Computed values

With r²SCAN with spin–orbit coupling, we obtain for electrons in Al₁₀Ba₃O₂₀Pd [C2/m] (remark: The electrons are so heavy that they may hop rather than move in bands, which the calculation assumes) a Seebeck coefficient at 600 K and a carrier concentration of 1e+18 cm⁻³ of -746 μV/K, a Seebeck coefficient at 600 K and a carrier concentration of 1e+19 cm⁻³ of -548 μV/K, a Seebeck coefficient at 600 K and a carrier concentration of 1e+20 cm⁻³ of -348 μV/K and a Seebeck coefficient at 600 K and a carrier concentration of 1e+21 cm⁻³ of -139 μV/K.
With r²SCAN+U, we obtain for Mg2NbMoO6 [R3] (at 300 K) a 100 × F_cubic/F_harmonic at classical thermal displacements of 15, a four-phonon share of heat-carrying phonon scattering in per cent of 5 and a percent of lattice heat conduction due to interband phonon tunneling of 4.
With r²SCAN+rVV10, we obtain for Al₂Se₃ [Imm2] (evaluated at temperature T = 600 K) a phonon thermal conductivity of 4.6 W/m·K, a lattice thermal conductivity κ_pure of isotopically pure material of 4.7 W/m·K, a κph with boundary scattering for 100 nm grains of 3.4 W/m·K, a lattice heat diffusivity of 2.8 mm²/s, a constant-volume heat capacity of 1.62 MJ/(m³ K) and a Cv-weighted anharmonic phonon linewidth as % of frequency of 2.0.
Calculations on electrons in Al₂S₂Se [I4₁md] with HSE06 with spin–orbit coupling yield a maximum S²σ/τ at 600 K for abs(S) ≥ 100 μV/K of 6.8 ×10¹⁰ W/(m K² s) and a maximum S²σ/τ at 900 K for abs(S) ≥ 100 μV/K of 13 ×10¹⁰ W/(m K² s).
With r²SCAN with spin–orbit coupling, we obtain for holes in In2TeS4 [I4/m] a Seebeck coefficient at 900 K and a carrier concentration of 1e+18 cm⁻³ of 808 μV/K, a Seebeck coefficient at 900 K and a carrier concentration of 1e+19 cm⁻³ of 610 μV/K, a Seebeck coefficient at 900 K and a carrier concentration of 1e+20 cm⁻³ of 411 μV/K and a Seebeck coefficient at 900 K and a carrier concentration of 1e+21 cm⁻³ of 209 μV/K.
Calculations on HfO₄Zn₂ [C2/m] (evaluated at temperature T = 300 K) with r2SCAN yield a phonon thermal conductivity of 12 W/m·K, a lattice thermal conductivity κ_pure of isotopically pure material of 13 W/m·K, a κph with boundary scattering for 100 nm grains of 6.9 W/m·K, a lattice heat diffusivity of 4.8 mm²/s, a constant-volume heat capacity of 2.57 MJ/(m³ K) and a Cv-weighted anharmonic phonon linewidth as % of frequency of 2.2.
Calculations on wurtzite-stannite Cu₂GeHgS₄ with r2SCAN yield a root mean square displacement (RMSD) of Cu along the crystallographic a axis at 298 K of 0.128 Å, an RMS atomic displacement (Cu, b axis, 298 K) of 0.130 Å, an rms displacement of Cu along c at 298 K of 0.123 Å, a root mean square displacement (RMSD) of Hg along the crystallographic a axis at 298 K of 0.148 Å, an RMS atomic displacement (Hg, b axis, 298 K) of 0.145 Å and an rms displacement of Hg along c at 298 K of 0.130 Å.
With r2SCAN, we obtain for BaCa₂N₄W [Pmn2₁] a spontaneous polarisation of 83.0 μC/cm2, an upper limit of the energy barrier to polarisation reversal of 166 meV/atom, an upper limit on the depth of the polar energy well of 166 meV/atom, an upper bound on the theoretical polarization switching field of 46.7 MV/cm and an energy difference ΔE (non-polar reference minus polar structure) of 166 meV/atom.
With r²SCAN+U+rVV10, we obtain for O1-CoO2 [P-3m1] a magnetic moment of 0.0 μ_B/atom.
Calculations on O₉P₃W [Cc] with r²SCAN+U (remark: without LO-TO splitting) yield an ω_max(Γ) of 1336 cm^-1.
With r²SCAN with spin–orbit coupling, we obtain for electrons in RuSiTi [Pnma] (remark: The undoped crystal's own electrons and holes change the coefficient by 10 μV/K or more up to 10²¹ per cm³ at 300 K, up to 10²¹ at 600 K and up to 10²¹ at 900 K, and the second set's often at heavier doping and lower temperature too. Those values hang on the overlap, and on giving electrons and holes the same relaxation time. HSE06 gives these bands no gap) a Seebeck coefficient at 900 K and a carrier concentration of 1e+18 cm⁻³ of -22 μV/K, a Seebeck coefficient at 900 K and a carrier concentration of 1e+19 cm⁻³ of -23 μV/K, a Seebeck coefficient at 900 K and a carrier concentration of 1e+20 cm⁻³ of -25 μV/K and a Seebeck coefficient at 900 K and a carrier concentration of 1e+21 cm⁻³ of -47 μV/K.
Calculations on BaGa₂O₄ [Cmc2₁] with r2SCAN yield a percent change in lattice parameter a per 1% change in volume of 0.51, a Δb/b (%) per 1% ΔV/V of 0.17 and a Δc/c0 in percent at a ΔV/V0 of 1% of 0.32.